With ωB97M-V/SMD//B3LYP-D4, we obtain for the second TS for breaking the Si-Si bond of SiF$_{3}$-SiH$_{2}$F (model cluster for silicon) by water in water (3 further explicit waters, in pure water, associative path; at this point: Si-Si breaks and 3 H transfers) a Si-Si Wiberg bond order (bond to the leaving group) of 0.18, an intrinsic atomic orbital charge on the central Si of 2.06 e and an intrinsic atomic orbital charge on the leaving Si of 0.27 e.
Calculations on the first transition state in the aqueous cleavage of the Si-Si bond of Si(OH)3-SiH2BH3⁻ (a cluster model of boron-doped silicon) by HF2⁻ (3 further explicit waters, etchant at 1 mol/L, associative path; at this point: Si-F forms) with ωB97M-V/SMD//B3LYP-D4 (remark: continuum solvation is poor at so high a charge) yield a Si-Si Wiberg bond order (bond to the leaving group) of 0.90, an intrinsic atomic orbital charge on the central Si of 1.49 e, an intrinsic atomic orbital charge on the leaving Si of 0.23 e and a Si-F Wiberg bond order (forming bond) of 0.20.
With ωB97M-V/SMD//B3LYP-D4, we obtain for the third transition state in the aqueous cleavage of the Si-Si bond of Si(SiH3)3-SiH3 (a cluster model of silicon) by OH⁻ with N(CH3)4⁺ (3 further explicit waters, etchant at 1 mol/L, its parts already together, associative path; at this point: H transfer) a Si-Si Wiberg bond order (bond to the leaving group) of 0.03, an intrinsic atomic orbital charge on the central Si of 0.50 e and an intrinsic atomic orbital charge on the leaving Si of -0.09 e.
Calculations on the first transition state in the aqueous cleavage of the Si-Si bond of Si(SiH3)3-SiH3 (a cluster model of silicon) by water (helped by H3PO4) (3 further explicit waters, etchant at 1 mol/L, associative path; at this point: Si-O forms and 2 H transfers) with ωB97M-V/SMD//B3LYP-D4 yield a Si-Si Wiberg bond order (bond to the leaving group) of 0.70, an intrinsic atomic orbital charge on the central Si of 0.19 e, an intrinsic atomic orbital charge on the leaving Si of 0.12 e and a Si-O Wiberg bond order (forming bond) of 0.33.
With ωB97M-V/SMD//B3LYP-D4, we obtain for the second transition state in the aqueous cleavage of the Si-Si bond of Si(SiH3)F2-SiH3 (a cluster model of silicon) by HF2⁻ (1 further explicit water, etchant at 1 mol/L, associative path; at this point: Si-Si breaks) a Si-Si Wiberg bond order (bond to the leaving group) of 0.04, an intrinsic atomic orbital charge on the central Si of 1.65 e and an intrinsic atomic orbital charge on the leaving Si of -0.28 e.
With ωB97M-V/SMD//B3LYP-D4, we obtain for the second transition state in the aqueous oxidation of the Si-Si bond of Si(OH)F-Si on an edge of a ten-atom cage cut from silicon and capped with H, as on a (100) face (a cluster model of silicon) by ClO⁻ (3 further explicit waters, etchant at 1 mol/L, multistep oxidation; at this point: Si-O forms, Si-Si breaks and O-Cl breaks) a Si-Si Wiberg bond order (bond to the leaving group) of 0.73, an intrinsic atomic orbital charge on the central Si of 1.22 e and an intrinsic atomic orbital charge on the leaving Si of 0.00 e.
With ωB97M-V/SMD//B3LYP-D4, we obtain for the first transition state in the aqueous oxidation of the Si-Si bond of SiH(OH)-SiH2 in the ring SiH(OH)(SiH2)3 (a cluster model of amorphous silicon) by H2O2 (3 further explicit waters, etchant at 1 mol/L, multistep oxidation; at this point: Si-O forms and H transfer) a Si-Si Wiberg bond order (bond to the leaving group) of 0.90, an intrinsic atomic orbital charge on the central Si of 0.81 e, an intrinsic atomic orbital charge on the leaving Si of 0.13 e and a Si-O Wiberg bond order (forming bond) of 0.35.
Calculations on the first intermediate in the aqueous cleavage of the Si-Si bond of SiH2(NH2)-SiH3 (a cluster model of silicon-rich nitride) by HF (3 further explicit waters, etchant at 1 mol/L, associative path; at this point: adduct) with ωB97M-V/SMD//B3LYP-D4 yield a Si-Si Wiberg bond order (bond to the leaving group) of 0.96, an intrinsic atomic orbital charge on the central Si of 0.85 e, an intrinsic atomic orbital charge on the leaving Si of 0.33 e and a Si-F Wiberg bond order (new bond) of 0.40.